Computed values

WMo3S8 [Pmm2], neutral W-on-Mo antisite (site 2 of 3), 24-atom cell, from the pure elements | r2SCAN+D3(BJ) | formation enthalpy 0.20 eV
GeSi3(010) surface [Pmc21], 20.1 Å film, hydrogen-capped | DFT-r2SCAN | electron affinity χ 3.69 eV
MgMnO3 [R-3], neutral Mg-on-Mn antisite, 40-atom cell | DFT-PBEsol (remark: doubtful: the moment doesn't fit the electron count, so bands are partly filled on this k-mesh) | net spin magnetisation per cell 1.143 Bohr magnetons | max. atomic spin moment m_s 2.623 Bohr magnetons
ZnSiN2 [R3m] | HSE06@PBE | computed energy gap 2.18 eV
Janus PtSSe [P3m1], sheet, 1 layer | optB88-vdW (remark: doubtful) | electron affinity χ 5.04 eV
LiSrTiH6 [F-43m], Pt at the Ti position (Pt_Ti), 1 in 4 | DFT-PBEsol | energy of substitution -2.69 eV
Ag2CuSn [Pmn21], (100) surface, 4.6 Å film | DFT-PBEsol | surface formation energy 0.85 J/m²
HfSnS4 [P3m1], neutral S monovacancy (V_S) (site 3 of 4), 24-atom cell, from the pure elements | MACE-MPA-0+D3(BJ) (machine-learned potential) | formation enthalpy 3.83 eV
Hf2MnAs2 [Cm] | DFT-PBE | net spin moment 0.44 μB per atom
GaAlN2(11-20) surface [P3m1], 6.3 Å film | DFT-PBEsol | electron affinity χ 3.65 eV
HfVO4 [P21] | DFT-PBEsol | max. atomic spin moment m_s 0.784 Bohr magnetons
BaSrNb2O6 [P4/mmm] | DFT-PBEsol (remark: doubtful) | N(E) within ~0.4 eV of E_F 0.243 states/eV per atom
Mo3IrO8 [R-3], neutral native O interstitial (O_i), 24-atom cell, from the pure elements | DFT-PBE | formation enthalpy 1.18 eV
YScO3 [R3] | RPBE (remark: doubtful: it includes the strain energy of another functional's geometry) | formation energy from the elements -3.27 eV atom⁻¹
MnFe2Co [P3m1] | MEAM (force field) | volume 11.7 Å³/atom
TaGe2Sb(11-20) surface [R3m], 5.5 Å film | DFT-r2SCAN | N(E) within ~0.2 eV of E_F 0.581 states/eV per atom
CdZnS2 [P3m1], (11-20) surface, 3.9 Å film | HSE03 | VBM depth below vacuum 6.78 eV
wurtzite ZnS [P63mc], (10-10) surface, 16.4 Å film | HSE06@PBE | electron affinity χ 3.33 eV; vs measured: ZnS (zincblende, F-43m): electron affinity 3.9 eV
Sn2SiGe3 [P3m1], neutral native Sn interstitial (Sn_i), 24-atom cell, from the pure elements | PBE+D3(BJ) (remark: doubtful: it includes the strain energy of another functional's geometry) | formation enthalpy 2.49 eV
Pd2AuSn2(11-20) surface [P3m1], 8.9 Å film | WC (remark: doubtful: it includes the strain energy of another functional's geometry) | surface formation energy 1.04 J/m²
CoPdNi [P3m1] | DFT-PBEsol | N(E) within ~0.2 eV of E_F 1.186 states/eV per atom | Fermi velocity averaged over the Fermi surface 3.102 10⁵ m/s | electron spin polarization in an energy window around E_F -70.88 % | max. atomic spin moment m_s 1.850 Bohr magnetons
Sn4As3 [R-3m], neutral Sn vacancy (6-fold site), 28-atom cell | DFT-r2SCAN | average outward breathing displacement of the defect's nearest neighbours 0.056 Å | largest displacement of a host atom 0.118 Å
LiBaGaP2(100) surface [I-4m2], 6.0 Å film | PBE+D3 (remark: doubtful: it includes the strain energy of another functional's geometry) | surface formation energy 1.18 J/m²
WTi5C6(100) surface [C2/m], 12.8 Å film | DFT-r2SCAN | vacuum work function 3.96 eV
Pd5InAs [P4/mmm], Sb at the As position (Sb_As), 1 in 4 | PET-MAD-S 1.6 (machine-learned potential) | energy of substitution 0.29 eV
Ru3CoAl6 [P3m1], neutral native Co interstitial (Co_i), 30-atom cell, from the pure elements | PET-OMat-S (machine-learned potential) | formation enthalpy -1.72 eV
MnCoP(010) surface [Pnma], 6.8 Å film | DFT-PBEsol | surface formation energy 2.57 J/m²
W3SeS5, sheet | DFT-HSE06 (remark: doubtful) | electron affinity χ 3.87 eV
InGaAlP3(010) surface [Cm], 3.9 Å film | HSE06@PBE | VBM depth below vacuum 6.13 eV
TiIrSi2 [P21/m] | DFT-PBEsol | unit-cell edge length a 4.643 Å | b 3.988 Å | unit-cell parameter c 6.103 Å | ρ 8.829 g cm⁻³ | ⟨d_NN⟩ 2.426 Å | lattice angle β of the conventional cell 99.47 degrees
Pb3S2Se [P-3m1], (11-20) surface, 6.3 Å film | DFT-PBE | surface formation energy 0.58 J/m²
Ba8Bi2AsP [Amm2] | DFT-PBE | N(E) within ~0.4 eV of E_F 0.610 states/eV per atom